Calculated properties

formula  system  method  remark  frequency of the lowest of three localized Cl vibrations with the host held fixed [cm^-1]  rigid-host ν_vib(Cl) for the middle of the three modes [cm^-1]  ω_max of the three Cl vibrational modes in the frozen-host approximation [cm^-1]
an extra Cl atom in amorphous Al60Ti40  in one cell, at the most stable site, with nearby atoms Ti 2.34, Ti 2.34, Ti 2.45, Ti 2.63, Al 2.66 Å away  DFT (r2SCAN)  a most stable site has a host atom moved to another place, and a lower one may have been missed; a learned potential made the glass  189  209  343
an extra Cl atom in amorphous W2N  in one cell, at the most stable site, with nearby atoms W 2.37, W 2.46, W 2.60, W 2.69 Å away  DFT (r2SCAN)  a most stable site has a host atom moved to another place, and a lower one may have been missed; a learned potential made the glass  248  290  348